Computed values

LDA on r²SCAN+rVV10 geometries gives an unsupported 6-cation-layer (010) slab cleaved from ferroelectric o-ZrO2 (Pca21) (P ∥ c, 1 HCl(ads) per face, 27 Å² cell) (remark: not checked against measurements; sensitive to the arrangement of H) a magnitude of the difference between its faces' vacuum levels of 0.00 eV.